Simulation summary

At the r2SCAN-L level, ScLiSSe in R3m shows a volume of 20.9 A^3/atom.
According to HSE06, ordered HgSe$_{0.25}$Te$_{0.75}$ in R-3m has a calculated bandgap energy of 0.00 eV.
According to r2SCAN+D3(BJ), the magnesium platinum oxide MgPtO$_3$ in R3c has a ⟨ε$_∞$⟩ of 8.058 and a polarization-averaged long-wavelength refractive index of 2.839.
At the SG4 level, PtPbAsO$_6$ in P312 shows a lowest optical phonon frequency at Γ (imaginary shown as negative) of 92.99 1/cm.